In2 Ni1 in I4/mcm by SG4 -> near-Fermi-level density of states (DOS, window half-width ≈ 0.4 eV) 0.495 states/eV per atom
CsKGeCl6 in F-43m by DFT (r2SCAN) (remark: without LO-TO splitting) -> highest phonon wavenumber at q = 0 (without LO–TO splitting) 305 1/cm
Pt2S3Te in P3m1 by BEEF-vdW (remark: doubtful: it relaxed to a cell whose proportions differ from the given one's by over 8%) -> volume 23 Å3/atom
Mo1 Ta4 in R3̄m by OFR2 -> near-Fermi-level density of states (DOS, window half-width ≈ 0.2 eV) 1.046 states/eV per atom
Cs2TlTaSe4 in I-42m by hybrid DFT (HSE06) -> volume 39 Å3/atom
Ba1 Na4 P2 in R3̄m, in the Na₄BaAs₂ lattice by r2SCAN+D4 -> calculated band-gap energy 1.3 eV
Al1 Ta4 in I4/m by r2SCAN-L -> volume 18 Å3/atom
B1 La1 Rh2 Ru1 in P4/mmm by HSE12+SOC -> calculated band-gap energy 0.0 eV
Al1 As1 In2 Sb2 in I4̄m2, +3% equibiaxial strain in (001) by DFT (r2SCAN) -> calculated band-gap energy 0.2 eV
Al3 Pt1 Rh2 in P4/mmm by DFT (r2SCAN) -> near-Fermi-level density of states (DOS, window half-width ≈ 0.2 eV) 0.413 states/eV per atom, Drude plasma energy ħω_p averaged over directions 5.651 eV, intraband plasma frequency ωp (E ∥ ab) 6.269 eV, intraband plasma energy for polarisation parallel to the c axis 4.145 eV, direction-averaged ρλ 11.14 10⁻¹⁶ Ω m², ρ0λ within the basal plane 8.633 10⁻¹⁶ Ω m²
ordered PbS₀.₄Se₀.₆ in I4/mmm, +3% equibiaxial strain in (001) by evGW0@r2SCAN -> calculated direct band gap 0.800 eV
O4 Sn1 W1 in Pnna, ε_biax = +1.5% in the (001) plane, all other strains zero by hybrid DFT (HSE06) -> strain energy Es 3.360 meV/atom, avg. in-plane stress (+ = tension) 2.570 GPa